Computed values

HfO<sub>2</sub>, tetragonal, S.G. P42/nmc, cation sites 6.25% Lu and 6.25% Ta (unstressed, disorder represented by a single Hf<sub>28</sub>Lu<sub>2</sub>Ta<sub>2</sub>O<sub>64</sub> quasirandom cell) was studied in GGA-PBEsol (remark: not checked against measurements; the tetragonal cell is distorted, and is tetragonal only on average), where its short lattice constant of the pseudocubic cell equals 5.062 Å, its pseudocubic lattice parameter b<sub>pc</sub>, with a<sub>pc</sub> ≤ b<sub>pc</sub> ≤ c<sub>pc</sub> equals 5.064 Å and its max(a<sub>pc</sub>, b<sub>pc</sub>, c<sub>pc</sub>) equals 5.175 Å.

the Langmuir–Hinshelwood reaction H<sub>2</sub>(a) + Cl(a) → HCl(a) + H(a) on the Si-terminated (011) face of PtSi (Miller indices for b < a < c) was studied in optB88-vdW//rev-vdW-DF2 (remark: not checked against measurements), where its energy change of the surface reaction, each species adsorbed on its own equals 0.74 eV.

a free-standing (001) film of 8 cation layers cut from polar orthorhombic (Pca21) ZrO2 (polar axis c, with 2 × (O replaced by 2 F) on each face per 27 Å² cell, faces named by its polarization as cut) was studied in one-shot HSE06 on r2SCAN+rVV10 orbitals and geometries (remark: not checked against measurements; the film left that phase as it relaxed, and what it became depends on the search; rough, as the bare film leaves this phase), where its E(products) − E(reactants) per O replaced by 2 F when the clean slab reacts with HF and liberates H<sub>2</sub>O equals -2.428 eV.

Substitutional V on the Al sublattice paired with a single Al vacancy in Al<sub>3</sub>V (space group I4/mmm) (TiAl3 prototype, Pearson symbol tI8) was studied in r2SCAN meta-GGA (remark: not checked against measurements; uses lower magnetic states in which it wasn't relaxed), where its saddle-point volume minus initial-state volume for a basal-plane jump equals 1.4 Å3, its Vineyard prefactor of the jump rate, basal-plane hop equals 14 THz and its unstable-mode frequency (magnitude) at the saddle point for a jump in the ab plane equals 4.0 THz.

Within r2SCAN meta-GGA, interstitial H next to interstitial N in diamond cubic Si (space group Fd-3m) (charge 0, C1 symmetry, local vibrational mode: the highest of 4, mainly a stretch of N-H) (remark: the structure may be metastable in r2SCAN) is found to have a change in harmonic wavenumber upon deuteration at the defect's H site of -912.6 cm-1, a H/D wavenumber ratio in the harmonic approximation on deuteration of the defect of 1.370 and a ν<sub>harm</sub>(¹⁵N) − ν<sub>harm</sub>(¹⁴N) for isotopic substitution of the defect N of -7.2 cm-1.

An O atom (bonded to 2 In and 1 Ga; 2.47 Å from the defect) at interstitial H (charge +1; as a hydroxyl; nearest metals Ga at 2.6 Å, In at 2.6 Å, In at 2.6 Å, In at 3.0 Å and Zn at 3.2 Å) in a-In–Ga–Zn–O with cation ratio In:Ga:Zn = 3:1:1 was studied in r2SCAN meta-GGA (remark: such values missed their lab check; a learned potential made the glass), where its ¹⁷O QCC (C_Q) equals 4.30 MHz and its quadrupole asymmetry parameter η equals 0.36.

Within LAK on r2SCAN geometries, an O atom (bonded to 1 In and 2 Zn at 1.89 to 2.08 Å) in amorphous InGaZnO4 (cooled at 270 K/ps) (defect-free, quenched sample 6) (remark: such values missed their lab check; a learned potential made the glass) is found to have a ¹⁷O QCC (C_Q) of 4.12 MHz.

Within PBE0-D3(BJ)//ωB97X-D3(BJ), the gas-phase dissociative electron attachment e⁻ + W(OMe)4 → W(OMe)3 + OCH3⁻ (remark: not checked against measurements) is found to have a minimum energy thermochemically required for the reaction at 0 K of 2.61 eV.

NbSn<sub>2</sub> (space group Fddd) (r2SCAN-optimized geometry with lattice parameters a < b < c) was studied in PBEsol + Boltzmann transport with a constant mean free path (remark: the same calculation in r2SCAN missed its lab check; a component's sign depends on the scattering that is assumed), where its ordinary Hall coefficient for B ∥ a and ω<sub>cτ</sub> ≪ 1 at 295 K (R<sub>H</sub> < 0 for electrons) equals -2.29 ×10⁻¹⁰ m³/C, its normal Hall coefficient at 295 K (low field along b, negative for n-type conduction) equals 2.74 ×10⁻¹⁰ m³/C, its normal Hall coefficient at 295 K in a weak magnetic field parallel to c (negative for n-type conduction) equals 0.087 ×10⁻¹⁰ m³/C and its orientationally averaged weak-field ordinary Hall coefficient at 295 K equals 0.179 ×10⁻¹⁰ m³/C.

Within PBE0-D3(BJ)//ωB97X-D3(BJ), dissociative ionization of gaseous BH<sub>2</sub>(CF<sub>3</sub>) by electron impact to give BH<sub>2</sub> + CF<sub>3</sub>⁺ + 2 e⁻ (remark: not checked against measurements) is found to have a minimum energy thermochemically required for the reaction at 0 K of 13.31 eV.

Within r2SCAN meta-GGA, a N vacancy (V<sub>N</sub>) in hexagonal GaN (charge +3, atom: N with 4 Ga at 1.87 to 1.99 Å, 3.2 Å from the defect) is found to have a ground-state partial charge on nitrogen from Bader analysis of -1.58 e and a Bader charge difference Δq of N (defective minus pristine crystal) of 0.03 e.

Within r2SCAN meta-GGA, an In atom (bonded to 5 O; 3.78 Å from the defect) at an O vacancy (charge +2; the missing O was bonded to 1 Ga and 2 Zn; nearest metals Zn at 2.0 Å, Ga at 2.1 Å, Zn at 2.3 Å, In at 3.5 Å and Ga at 3.6 Å) in a-In–Ga–Zn–O with cation ratio In:Ga:Zn = 4:2:3 (remark: such values missed their lab check, which had only other elements; a learned potential made the glass; the sign means little, as η is near 1) is found to have a ¹¹⁵In NQCC (C_Q) of -247 MHz and a quadrupole asymmetry parameter η of 0.93.

Within r2SCAN meta-GGA, Cl replacing O (Cl<sub>O</sub>) in β-Ga<sub>2</sub>O<sub>3</sub> (space group C2/m) (O position with three nearest neighbors, two of them Ga on octahedral sites, defect charge +1) is found to have an off-center displacement of Cl of 0.36 Å.

[ZrF<sub>3</sub>(H<sub>2</sub>O)<sub>5</sub>]⁺(aq) (distorted square antiprismatic, singlet) was studied in ωB97M-V/SMD//B3LYP-D4 with no outer waters, where its HOMO energy equals -12.188 eV, its ε<sub>LUMO</sub> (orbital may be diffuse) equals 0.433 eV, its continuum solvation energy equals -482.0 kJ/mol and its magnitude of the dipole moment with the center of mass as origin equals 20.66 D.

Within ωB97X-D3(BJ), gaseous SnMe3(NHtBu) (name: (tert-butylamido)trimethyltin) is found to have a ZPE correction of 6.732 eV.

Within r2SCAN+rVV10, a single platinum atom on the (110) face of molybdenum (remark: this method missed its lab check on barriers) is found to have an adatom migration barrier for hopping in the most favourable direction of 0.583 eV.